Task: estimate the DFT-r2SCAN result for the Si_Al defect (site 2 of 5) in Mg-La-Al compound MgLa2Al7 (space group P-4m2, no. 115) (1 in every 28 substituted).
Answer: cell parameter a 4.405 Å, cell parameter along the c axis 11.23 Å, doped-site bond distance d_avg, averaged over the 4 nearest neighbours 2.592 Å and atomic volume change ΔΩ/Ω0 -0.187 %

Task: estimate the rev-vdW-DF2 result for Rh4CuZn3 (space group I4/mmm).
Answer: D(E) averaged from about 0.4 eV below to about 0.4 eV above EF 1.109 states/eV per atom